Computed values

crystal & system & method & remark & isotropic hyperfine parameter a(⁶⁹Ga) [MHz] & axial hyperfine coupling constant b of ⁶⁹Ga (with A∥ = a + 2b) [MHz] \\
\hline
hexagonal gallium nitride & Ag$_{Ga}$, charge 0, spin 1, about Cs symmetry, nucleus: Ga with 4 N at 1.93 to 1.95 Å, 1.93 Å from the atom with the most spin, mean of 2 alike & DD-PBE0 on HSE06 geometries & the isotropic part lacks core polarization & -32.8 & -0.60 \\